compound & space group & case & method & heat of solution of V [eV] & heat of solution of V at saturation [eV] & change of volume by one atom of V [Å³] \\
\hline
ZnTi$_4$N$_3$ & P6$_3$/mmc & V as a dilute alloying solute & r²SCAN & -0.16 & 0.18 & -3.2 \\
Fe$_3$Co$_4$Ge$_2$ & P-3m1 & V as a dilute alloying solute & r²SCAN & -0.38 & 0.36 & 3.0 \\
Ru$_3$Si & P4/mmm & V as a dilute alloying solute & r²SCAN & -1.29 & -0.04 & -0.5 \\
YZr2N3 & I4/mmm & dilute V solute & PBEsol & -0.69 & 1.03 & -10.3 \\